Formula	Case	Theory	Lowest of the three H normal-mode frequencies in a rigid host [1/cm]	H vib. freq. (fixed host, 2nd highest of 3 modes) [1/cm]	H vibrational frequency (highest of three modes, frozen lattice) [1/cm]
atomic H on the N-terminated ε-TaN(10-11) surface	H coverage 1.2 atoms/nm², lowest-energy site	rev-vdW-DF2	618	1224	1355